{"compound": "tetragonal AgLaOS(001) deposited on tetragonal BaTiO3(100), lattice match 2", "method": "r²SCAN+rVV10 with HSE06 band edges", "ΔEv (AgLaOS relative to BaTiO3) [eV]": 1.36, "ΔEc (AgLaOS relative to BaTiO3) [eV]": 0.471}
{"compound": "tetragonal AlInP2(100) [zincblende (110)] on top of cubic CsCl(110)", "method": "r²SCAN+rVV10", "interfacial work of separation [J/m2]": 0.420, "shortest interatomic distance across the interface [angstrom]": 3.03, "interfacial dipole energy [eV]": 2.16}